DFT results

| compound | space group | method | remark | DMFT-calculated κ_el at 600 K [W/(m·K)] |
|---|---|---|---|---|
| MnFeSi2 | P21 | r2SCAN+DMFT at 600 K with a fixed double counting | with mostly assumed scattering | 5.97 |